GGA-PBEsol run on wurtzite Al0.67Sc0.33N alloyed with Zn and Hf at 8.33% and 8.33% of the cation sites, respectively, σ = 0, monodomain, single SQS configuration, Al24Sc16Hf4Zn4N48 (remark: the same calculation in r2SCAN+rVV10 missed its lab check; uncertain, as one strain is very soft) finished: piezoelectric constant d31 = -31.6 pm/V, piezoelectric constant d15 = -2.1 pm/V
r2SCAN+rVV10 run on polar orthorhombic (Pca21) ZrO2 with Y on 6.25% of the cation sites, Ga on 6.25% of the cation sites and compensating vacancies on 3.12% of the O sites, stress-free, one quasi-random Zr28Y2Ga2O62 cell, single domain, axis 1 the long one and 3 along the polarization as counted from fluorite (remark: not checked against measurements) finished: piezoelectric constant d31 = 9.3 pm/V, piezoelectric constant d32 = -5.7 pm/V, piezoelectric constant d15 = -0.2 pm/V, piezoelectric constant d24 = 14.6 pm/V
r2SCAN+rVV10 run on polar orthorhombic (Pca21) Hf0.5Zr0.5O2 with Sm on 12.5% of the cation sites and compensating vacancies on 3.12% of the O sites, stress-free, one quasi-random Hf14Zr14Sm4O62 cell, single domain, axis 1 the long one and 3 along the polarization as counted from fluorite (remark: not checked against measurements; the polar phase is strongly distorted) finished: piezoelectric constant d31 = 0.8 pm/V, piezoelectric constant d32 = -1.6 pm/V, piezoelectric constant d15 = 3.9 pm/V, piezoelectric constant d24 = 11.7 pm/V
r2SCAN+rVV10 run on wurtzite AlN with Sc on 50% of the cation sites, with the dopants confined to every second basal plane, stress-free, Al24Sc24N48 cell, single domain finished: piezoelectric constant d31 = -8.2 pm/V, piezoelectric constant d15 = -4.2 pm/V